Computed values

Within r2SCAN, an O atom (bonded to 1 Ga and 3 Zn; 2.93 Å from the defect) at an O vacancy holding one H (charge +1; as H on metal; the missing O was bonded to 1 In and 3 Zn; nearest metals Zn at 1.9 Å, Zn at 1.9 Å, Zn at 1.9 Å, In at 2.4 Å and Zn at 3.4 Å) in amorphous In-Ga-Zn oxide (In:Ga:Zn = 1:1:4) (remark: such values missed their lab check; a learned potential made the glass) is found to have a quadrupole coupling C_Q of ¹⁷O of -2.53 MHz and a field-gradient asymmetry η of 0.75. the reaction Rh(acac)3* + H* → Rh(acac)2* + Hacac* on Si-terminated MnP-type RhSi(011) (axes b < a < c) (Hacac: acetylacetone (enol), acac: acetylacetonate) was studied in RPBE//rev-vdW-DF2 (remark: this method puts whole depositions too far uphill), where its reaction energy (each species adsorbed separately) equals -2.51 eV. the gas-phase reaction CoCp(CO)(NMe3) → CoCp(CO) + NMe3 was studied in CCSD(T)//PBE0-D3(BJ) (remark: a ground state's spin is unsure; a large T1 diagnostic), where its bond dissociation enthalpy at 298 K equals 71.2 kJ/mol. the aqueous cleavage of the Si-H bond of Si(SiH3)3-H (a cluster model of silicon) by NH2O⁻ (3 further explicit waters, etchant at 1 mol/L, associative path) was studied in PBE0-D3(BJ)/SMD//B3LYP-D4 (remark: this method missed its lab check), where its Gibbs energy of the reactant complex relative to the separated reactants (25 °C) equals 31.9 kJ/mol, its Gibbs energy of the first transition state relative to the separated reactants (Si-O forms, 25 °C) equals 35.4 kJ/mol, its Gibbs energy of the intermediate relative to the separated reactants (adduct, 25 °C) equals 16.5 kJ/mol, its Gibbs energy of the second transition state relative to the separated reactants (Si-H breaks and H transfer, 25 °C) equals 79.5 kJ/mol and its Gibbs energy of the product complex relative to the separated reactants (25 °C) equals -16.6 kJ/mol. The reaction Ru(PhEt)(Et-chd) → Ru(PhEt)* + Et-chd (Ru(PhEt)(Et-chd) = (1-ethyl-1,4-cyclohexadiene)(ethylbenzene)ruthenium) at a full inhibitor layer of butylphosphonic acid (bound by BuPO3H2 + OH* → PC4H10O3* + H2O; 3.4 per nm²) on non-crystalline SiO<sub>2</sub> with 4.1 surface OH groups per square nanometer (at a gas pressure of 10 Pa, in a 1.45 nm² simulation cell) was studied in transition-state theory on optB88-vdW//r2SCAN+rVV10 (remark: not checked against measurements; from a constrained structure, not a true saddle; one patch of a glass that a learned potential made; the constraint may raise the top; the slab has a lower form; the true top may be higher; with estimated vibrations), where its log10 of the rate constant of the reaction from the adsorbed state in s⁻¹ (250 °C) equals -26.3. the gas-phase ion-pair formation e⁻ + In(PH3) → In⁻ + PH3⁺ + e⁻ was studied in B2GP-PLYP-D3(BJ)//ωB97X-D3(BJ) (remark: not checked against measurements; an atom's spin-orbit lowering may be too small), where its thermochemical threshold energy at 0 K equals 9.59 eV. Within PBEsol, monoclinic (P21/c) ZrO2 (clamped to the polar phase's (011) plane at -2% biaxial strain, in its own lowest orientation) (remark: not checked against measurements) is found to have a shortest edge of the pseudocubic cell of 5.146 Å, a middle edge of the pseudocubic cell of 5.152 Å and a longest edge of the pseudocubic cell of 5.393 Å. Within scalar-relativistic Hartree-Fock, the isolated neutral N–Si diatomic system (lowest-lying state found, measured from the free-atom dissociation limit) (remark: not checked against measurements; the basis may hold a barely bound electron too tightly) is found to have an interaction energy (0.15 Å apart) of 3894.2 eV. Within binary-encounter-Bethe (BEB) theory on Hartree-Fock orbitals with an ωB97M-V threshold, gaseous SiF2(NMe2) (name: (dimethylamido)difluorosilicon) (remark: not checked against measurements) is found to have a total electron-impact ionization cross section at 10 eV of 0.186 Å², a total electron-impact ionization cross section at 12 eV of 0.494 Å², a total electron-impact ionization cross section at 15 eV of 1.08 Å², a total electron-impact ionization cross section at 20 eV of 2.89 Å², a total electron-impact ionization cross section at 30 eV of 6.55 Å² and a total electron-impact ionization cross section at 50 eV of 10.1 Å². Within HSE06-D3(BJ)//r2SCAN+rVV10, the reaction O-H* + Si(nPr)(OMe)3 → O-Si(nPr)(OMe)2* + MeOH (Si(nPr)(OMe)3 = trimethoxy(propyl)silane) on Cu<sub>2</sub>O(100) model of the Cu native oxide, with 5.6 bridging OH sites per nm² (supercell area of 1.43 nm²) (remark: r2SCAN+rVV10 missed its lab check on barriers) is found to have an activation barrier (from the adsorbed state) of 1.07 eV and a transition-state energy (relative to the separated reactants) of -0.13 eV. Within HISS + one-dimensional multiphonon theory with HSE06 coupling, the In<sub>Hf</sub>–Va<sub>O</sub> pair in monoclinic HfO<sub>2</sub> in P2<sub>1</sub>/c, no. 14 (O site surrounded by 3 Hf atoms averaging 2.08 Å away, m<sub>tot</sub>(q = 0) = 1 μB, m<sub>tot</sub>(q = -1) = 0 μB) (remark: one charge is never the lowest (negative U); one vibration describes it poorly; depends on where the coupling is taken; such values missed their lab check badly, and real capture can be far faster) is found to have a direct multiphonon capture cross-section at 300 K (electron capture at charge 0) of 2.1e-17 cm². the TiSi(210) surface step from Si<sub>2</sub>H<sub>6</sub>* + I* to SiH<sub>3</sub>SiH<sub>2</sub>* + HI* (reaction on the Si-terminated slab, bulk cell b < c < a) was studied in rev-vdW-DF2 (remark: not checked against measurements; an adsorbate has partly split), where its reaction energy (each species adsorbed separately) equals 0.86 eV. Within PBEsol, interstitial Cu diffusion in c-In<sub>2</sub>O<sub>3</sub> (path: the lowest for long-range travel, charge +1) (remark: not checked against measurements) is found to have a migration barrier of 0.36 eV, a migration volume (positive if pressure raises the barrier) of -0.6 Å³, a slope of the migration barrier with tensile biaxial strain in the (001) plane (minimum over orientations) of -3 meV/%, a slope of the migration barrier with tensile biaxial strain in the (001) plane (maximum over orientations) of 21 meV/%, a slope of the migration barrier with tensile strain under uniaxial stress along [110] (minimum over orientations) of -19 meV/% and a slope of the migration barrier with tensile strain under uniaxial stress along [110] (maximum over orientations) of 33 meV/%. CH<sub>3</sub>C(O)CHCCH<sub>2</sub> on the silicon-terminated PtSi(011) surface, Miller index referred to axes b < a < c was studied in rev-vdW-DF2 (remark: this method missed its lab check), where its adsorption energy (negative if bound) equals -3.31 eV and its formation energy (against CH4(g), H2O(g) and H2(g)) equals 3.97 eV. Within r2SCAN, the F_O defect in a-In-Zn-O (In/Zn = 5/1) (charge state +1, F⁻ ion bound to one Zn at 1.93 Å and one In at 2.09 Å) (remark: a learned potential made the glass) is found to have a highest harmonic wavenumber of the defect's atoms, with the host held of 476 cm-1 and a Bader charge of that F of -0.78 e. Mg+Ta co-substituted rocksalt AlN (cation-site fractions: 25% Mg, 12.5% Ta) (zero external stress, random alloy modelled by one Al<sub>30</sub>Mg<sub>12</sub>Ta<sub>6</sub>N<sub>48</sub> SQS) was studied in r2SCAN+rVV10 (remark: this method missed its lab check), where its energy relative to the wurtzite phase equals 97.7 meV per formula unit. Within transition-state theory on optB88-vdW//r2SCAN+rVV10, the reaction MoCp2H2 → C10H11Mo* + H* (by C-H scission; MoCp2H2 = bis(cyclopentadienyl)dihydridomolybdenum) at a full inhibitor layer of butanethiol (bound by BuSH → C4H9* + S* + ½ H2; 2.7 per nm²) on clean W(110) surface (at a gas pressure of 10 Pa, in a 1.48 nm² simulation cell) (remark: not checked against measurements; from a constrained structure, not a true saddle; the inhibitors move aside, over an unknown barrier; the top may be a constrained point on the way into the layer; with estimated vibrations) is found to have a log10 of the net rate per site in s⁻¹, ignoring competing reactions (150 °C) of -3.3, a log10 of the net rate per site in s⁻¹, ignoring competing reactions (250 °C) of -2.9 and a log10 of the net rate per site in s⁻¹, ignoring competing reactions (350 °C) of -2.5. Within PBE0-D3(BJ)/SMD//B3LYP-D4, the aqueous cleavage of the Si-O bond of Si(CH3)-O at a corner of the cage Si4O6, whose other corners bear H (a cluster model of a low-k organosilicate) by HF with H3O⁺ (3 further explicit waters, etchant at 1 mol/L, its parts already together, associative path) (remark: this method missed its lab check) is found to have a Gibbs energy of the reactant complex relative to the separated reactants (25 °C) of 28.9 kJ/mol, a Gibbs energy of the intermediate relative to the separated reactants (adduct, 25 °C) of 71.3 kJ/mol, a Gibbs energy of the second transition state relative to the separated reactants (Si-O breaks and 2 H transfers, 25 °C) of 75.8 kJ/mol and a Gibbs energy of the product complex relative to the separated reactants (25 °C) of -51.9 kJ/mol. Li on Zn's site next to Sn on Ga's site in InGaZnO4 in P2/m (with its cations ordered, in its lowest form at each charge) was studied in HSE06 (remark: the pair may not be bound; the supercell may bias an open shell's anisotropy; not checked against measurements), where its change in formation energy at a hydrostatic volume change of -1.5% (charge +2, Fermi level at the valence band top) equals 207 meV, its change in formation energy at a hydrostatic volume change of +1.5% (charge +2, Fermi level at the valence band top) equals -210 meV, its change in formation energy at -2% biaxial strain in the (001) plane (charge +2, Fermi level at the valence band top) equals -105 meV, its change in formation energy at -1% strain under uniaxial stress along [100] (charge +2, Fermi level at the valence band top) equals -1 meV and its change in formation energy at +1% strain under uniaxial stress along [100] (charge +2, Fermi level at the valence band top) equals -2 meV. gaseous GaF3(C2H4)⁺ (doublet, in loosely held pieces, cation of: (ethylene)trifluorogallium) was studied in ωB97X-D3(BJ), where its shortest Ga-F distance equals 1.699 Å and its shortest Ga-C distance equals 3.471 Å. Within optB88-vdW//rev-vdW-DF2, CH<sub>2</sub>NC* → CH<sub>2</sub>* + CN* on Al/Ir-terminated IrAl(110) (remark: the same calculation in rev-vdW-DF2 missed its lab check) is found to have an activation barrier from the adsorbed reactant of 0.41 eV. The reaction 1/2 Cl2(g) → Cl(surface) on initially bare GaAs(110), after adsorbing 13.3 Cl per nm² (1.35 nm² cell) was studied in HSE06//r2SCAN+rVV10 (remark: r2SCAN+rVV10 missed its lab check on metals; a rebuilt layer, which a real surface needn't reach), where its mean reaction energy (from zero up to this coverage) equals -1.37 eV and its mean reaction energy (from 11.8 per nm² up to this coverage) equals -0.99 eV. Within a collision-limit estimate on CCSD(T)//PBE0-D3(BJ), the gas-phase reaction TiEtCl3 → TiCl3 + Et (remark: not checked against measurements) is found to have a log10 of an upper bound on the high-pressure rate constant in s⁻¹ (200 °C) of -5.0, a log10 of an upper bound on the high-pressure rate constant in s⁻¹ (300 °C) of -0.9 and a log10 of an upper bound on the high-pressure rate constant in s⁻¹ (400 °C) of 2.1. Within r2SCAN+rVV10 + harmonic transition-state theory on rescaled r2SCAN geometries and vibrations, interstitial He diffusion in NiSi in Pnma, no. 62 (He displaces a lattice Si atom and takes its site en route, slowest direction [100]) (remark: not checked against measurements; most of the impurity would be trapped at vacancies, so a measured diffusivity would be lower) is found to have a log10 of the diffusivity in m²/s (100 °C) of -20.3, a log10 of the diffusivity in m²/s (400 °C) of -13.9, a log10 of the diffusivity in m²/s (800 °C) of -11.0, an activation energy of diffusion (Arrhenius slope at 400 °C) of 1.06 eV and a log10 of the diffusion prefactor D0 in m²/s (400 °C) of -6.0. Within ωB97M-V/SMD//B3LYP-D4, the reaction of the silicon oxynitride model cluster Si(NHSiH<sub>3</sub>)(OSiH<sub>3</sub>)(OH)-NHSiH<sub>3</sub> with HF and H<sub>3</sub>O⁺ in water to break the Si–N bond (associative mechanism, 3 additional explicit waters, preformed etchant complex at 1 mol/L) (remark: this method missed its lab check) is found to have a Gibbs energy of the product complex relative to the separated reactants (25 °C) of -72.1 kJ/mol. the reaction Ni(CO)(PH<sub>3</sub>)(g) + e⁻ → Ni(CO)⁺(g) + PH<sub>3</sub>(g) + 2e⁻ was studied in B2GP-PLYP-D3(BJ)//ωB97X-D3(BJ) (remark: not checked against measurements; the double hybrid and the other functionals disagree), where its thermochemical threshold energy at 0 K equals 10.36 eV. gaseous NiCl (name: nickel monochloride) was studied in ωB97M-V//ωB97X-D3(BJ) (remark: an electronic state is unsure; not a one-electron transition, so may not be a spectrum's first strong band), where its change in the cation's energy on relaxing from the neutral's geometry equals -0.06 eV. La<sub>2</sub>Rh<sub>2</sub>Cd in P4/mbm, no. 127 (crystal structure from r2SCAN) was studied in PBEsol, where its product ρλ of resistivity and mean free path (constant mean free path, along a) equals 28.4 ×10⁻¹⁶ Ω m², its product ρλ of resistivity and mean free path (constant mean free path, along c) equals 17.8 ×10⁻¹⁶ Ω m² and its product ρλ of resistivity and mean free path (constant mean free path, from the conductivity's mean over directions) equals 23.7 ×10⁻¹⁶ Ω m². phenol adsorbed on hydroxylated anatase TiO2(001), with 4.7 terminal OH per nm² (undissociated, 0.78 molecules/nm²) was studied in r2SCAN+rVV10 (remark: the real surface's reconstruction is left out), where its net Bader charge on the adsorbate equals 0.03 e and its vacuum level shift on adsorption equals 0.12 eV. the third transition state in the aqueous cleavage of the Si-N bond of Si(NH2)3-NHSiH3 (a cluster model of silicon nitride) by water (helped by H2PO4⁻) (3 further explicit waters, etchant at 1 mol/L, associative path; at this point: H transfer) was studied in B3LYP-D4/C-PCM, where its Si-N distance (bond to the leaving group) equals 1.882 Å and its magnitude of the imaginary frequency equals 705 cm-1. O-deficient site (V_O) with 2 H added, close to the a-Al<sub>2</sub>O<sub>3</sub>/a-InGaZn<sub>4</sub>O<sub>7</sub> interface (5.2 Å from interface 1 on the amorphous Al<sub>2</sub>O<sub>3</sub> side) was studied in HSE06 (remark: one site in one model; one charge is only metastable; includes a wider rearrangement of the stack; this method missed its lab check), where its transition level above valence band of amorphous InGaZn4O7 (+2/+1) equals 6.37 eV and its transition level above valence band of amorphous InGaZn4O7 (+2/0) equals 3.42 eV. the gas-phase reaction YCp2Cl → YCp2 + Cl was studied in a collision-limit estimate on PBE0-D3(BJ) (remark: not checked against measurements), where its log10 of an upper bound on the high-pressure rate constant in s⁻¹ (200 °C) equals -42.0, its log10 of an upper bound on the high-pressure rate constant in s⁻¹ (300 °C) equals -31.8 and its log10 of an upper bound on the high-pressure rate constant in s⁻¹ (400 °C) equals -24.6.